Calculated properties

hexagonal AlN (P63mc) with Se substituting for 6.25% of the N atoms (3.0×10²¹ cm⁻³), without spin-orbit coupling, periodic arrangement of neutral dopant atoms, undoped bulk r2SCAN cell dimensions by TASK on r2SCAN geometries (remark: not checked against measurements; the structure may be peculiar to so small a cell) -> calculated mean energy of the second-lowest minority-spin impurity band in the gap (above the valence band edge) 5.62 eV, calculated bottom of the second-lowest minority-spin impurity band in the gap (above the valence band edge) 5.00 eV, calculated top of the second-lowest minority-spin impurity band in the gap (above the valence band edge) 5.91 eV, filling of the second-lowest minority-spin impurity band in the gap 0.0 %, share on Se of the second-lowest minority-spin impurity band in the gap 1 %, share on Se's neighbors of the second-lowest minority-spin impurity band in the gap 41 %
β-Si3N4(0001) (NH2: 6.0 nm⁻², NH: 6.0 nm⁻²), band of the bend of NH bonded to two Si (the 2nd highest in wavenumber of 3 such; 2 modes per cell) at the reacting site after the step N-H* + Si(nPr)Cl3 → N-Si(nPr)Cl2* + HCl, in-plane cell area of 1.5 nm² by PBEsol (remark: not checked against measurements; the product may have lower forms) -> infrared intensity (per cell, field normal to the surface) 8.1 km/mol
In-Zn-O in the amorphous phase (In:Zn at. ratio 2:1), O atom (bonded to 4 In; 3.56 Å from the defect) at an O vacancy holding two H (charge 0; as two H on metals; the missing O was bonded to 4 In; nearest metals In at 2.1 Å, In at 2.3 Å, In at 2.4 Å, In at 2.8 Å and Zn at 3.7 Å) by r2SCAN (remark: not checked against measurements; a learned potential made the glass; with the core hole its sign may differ) -> initial-state O 1s binding-energy shift (relative to its element's mean in the defect-free film) -0.14 eV, initial-state O 1s binding-energy shift (relative to the same atom without the defect) 0.10 eV
Zn4SeS3 (P-43m), interstitial Na, an ordered alloy, with the pure elements as reservoirs by r2SCAN with HSE06 band edges (remark: a lower state may be missing; not checked against measurements) -> formation energy with Fermi level in mid gap 0.06 eV, most stable charge with Fermi level in mid gap 1 e